At the r²SCAN+rVV10 level, tetrakis(dimethylamido)hafnium adsorbed on a full inhibitor layer of CF3C2H4SH (bound by CF3C2H4SH → C3H4SF3* + ½ H2; 6.1 per nm²), less one molecule per cell, on bare W(110) (1.48 nm² cell) (remark: not checked against measurements; the reference layer relaxed to a lower form) shows a molecular ΔE_ads (negative for binding) of -0.63 eV.